Calculated properties

PET-OMat-S (machine-learned potential) predicts that InAlO3 in P6_3/mmc, no. 194 (+1% uniaxial strain along [0001], other dimensions held) (remark: without LO-TO splitting) has a highest Γ-point phonon frequency of 723 1/cm.